BaAcMgTaO₆ (space group No. 82) | r2SCAN meta-GGA | formation enthalpy: -3.39 eV atom⁻¹